cubic Y$_{2}$O$_{3}$, Si dopant on an Y site (SiY), charge +2, spin 1/2, on the Y site with 6 O at a mean 2.28 Å, about C1 symmetry, nucleus: Y with 6 O at 2.21 to 2.53 Å, 2.34 Å from the atom with the most spin
functional: r²SCAN on HSE06 geometries
∫(ρ↑ − ρ↓) dV over the atom's Voronoi cell: -0.007 electrons

SiC in P6$_{3}$mc, Cu interstitial at a 1SSF(4,2) on (0001), 6H polytype, Zhdanov notation read towards the Si face, charge state +1
functional: r2SCAN meta-GGA
remark: not checked against measurements
E$_{seg}$ to the most favorable site near the polar fault's center, referenced to the side where the guest is lower in energy (negative = binding): -0.003 eV

melt-quenched amorphous InGaZnO$_{4}$ (quench rate 3 K/ps), H atom (of a hydroxyl; nearest O at 0.979 and 1.86 Å; its O has In at 2.14 Å (which has 5 O), In at 2.25 Å (5 O)) at interstitial H (charge +1; as a hydroxyl; nearest metals In at 2.6 Å, In at 2.6 Å, In at 2.6 Å, Zn at 2.7 Å and Zn at 3.0 Å)
functional: HSE06 on r²SCAN geometries
remark: such values missed their lab check, which had only other elements; a learned potential made the glass
²H C_Q: 0.252 MHz
asymmetry parameter η of the electric field gradient tensor: 0.03

hydroxylated α-Al$_{2}$O$_{3}$(0001) surface with 15.3 bridging OH groups per nm², band of the Al-O stretch of OH bonded to two Al and Hf (one mode per cell) at the reacting site after the step O-H* + HfI4 → O-HfI3* + HI, slab model with a cell area of 1.4 nm²
functional: rev-vdW-DF2
remark: not checked against measurements; the product may have lower forms; less sure, as it couples to atoms that were held
IR band intensity per simulation cell (electric field along the surface normal): 35 km/mol

α-PbO$_{2}$-structured TiO$_{2}$ with 1 Zn_Ti and 1 W_Ti substitutions in 16 formula units, most stable arrangement identified, cell fully relaxed at 0 GPa
functional: DFT-LDA
remark: the same calculation in r2SCAN+rVV10 missed its lab check; these methods wrongly put other TiO2 phases below rutile; the α-PbO2-type cell's phonons weren't tested
relative phase energy E − E(rutile): -13.7 meV per formula unit

diffusion of the pair of substitutional As and a vacancy on Si sites along the coincidence interface of tetragonal MoSi2(110) with Ti-terminated TiN(111), 4:9 heterointerface supercell, azimuthal angle 0.1°, misfit strain of 0.9% and 0.6% accommodated in TiN
functional: RPBE
remark: the same calculation in r2SCAN missed its lab check; an idealized interface
migration barrier E$_{m}$, [$\bar{1}$11] direction: 2.26 eV
in-plane hopping barrier perpendicular to [$\bar{1}$11]: 2.26 eV
excess migration barrier over bulk for the easiest direction: 1.44 eV
migration barrier in the easiest direction minus the bulk's, plus the segregation energy: 0.29 eV

a free-standing (010) film of 6 cation layers cut from polar orthorhombic (Pca21) Hf0.5Zr0.5O2, polar axis c, Hf and Zr in alternate planes, 2×1 cell, bare, doped with 1 Ge for Hf per 53 Å² cell, dopants in the outermost cation layer
functional: r²SCAN on r²SCAN+rVV10 geometries
remark: not checked against measurements
solution energy E$_{sol}$ of Ge from rutile-type GeO$_{2}$, with release of monoclinic HfO$_{2}$: -0.336 eV per Ge
ΔE$_{vac}$(doped) − ΔE$_{vac}$(undoped) with ΔE$_{vac}$ taken as dopant-side face minus far face: -0.24 eV

β-Si$_{3}$N$_{4}$(0001) surface terminated with 6.0 NH$_{2}$ and 6.0 NH per nm², gain peak (mostly the wag of NH2 bonded to two Si) in the infrared difference spectrum (after less before, reacting groups only, field normal to the surface, 20 cm-1 line width) of the step N-H* + MoF6 → N-MoF5* + HF, slab model with a cell area of 1.5 nm²
functional: r²SCAN+rVV10
remark: such values missed their lab check in r2SCAN+rVV10; other bonds also changed, which the equation doesn't show; the product may have lower forms
harmonic wavenumber: 1265 cm^-1

amorphous In-Zn oxide (In:Zn = 1:3), O atom (bonded to 1 In and 3 Zn at 1.93 to 2.18 Å), defect-free, quenched sample 7
functional: r2SCAN meta-GGA
remark: such values missed their lab check; a learned potential made the glass
nuclear quadrupole coupling constant C_Q of ¹⁷O: -1.43 MHz
asymmetry parameter η of the electric field gradient tensor: 0.84

diamond cubic Si in Fd-3m, Sn on Si's site next to interstitial Li, charge +1, C2v symmetry
functional: HSE06 at r²SCAN's lattice
average Li–Si bond length (4 bonds of the defect Li, 64-site supercell, single k-point): 2.456 angstrom

α-cristobalite SiO2(101) with 2.4 OSiMe3 and 2.4 OH per nm², Si atom (in SiH2; bonded to 2 H, and to C and Si of the surface) of reacted SiH2 (turned into CH5Si (with CH3 from the slab, on Si)), coverage 0.61 per nm²
functional: r²SCAN ΔSCF on r²SCAN+rVV10 geometries
remark: not checked against measurements; one of several forms of this termination; other products may be lower
Si 2p3/2 binding energy shift relative to Si bonded to 2 H in gas-phase SiH$_{2}$: -3.52 eV
initial-state contribution to the Si 2p3/2 core-level shift relative to Si bonded to 2 H in gas-phase SiH$_{2}$: -1.55 eV
screening term in ΔE$_{B}$(Si 2p3/2) relative to Si bound to 2 H in SiH$_{2}$(g): -1.97 eV

near-interface Ge dangling bond (three O neighbours) with an extra F, GeO$_{2}$ on Ge(001), distance from interface 2 into the amorphous GeO$_{2}$: 3.6 Å
functional: r2SCAN meta-GGA
remark: one site in one model; a nearby site is lower; a lower state of another sort isn't counted; the site was built around H, so may be tight; a lower structure may be missing; not checked against measurements
passivation energy relative to F$_{2}$ molecules (negative if exothermic) with the Fermi level at Ge midgap: -4.37 eV
E(products) − E(reactants) for passivation by HF yielding 1/2 H$_{2}$, with ε$_{F}$ at germanium midgap: -1.56 eV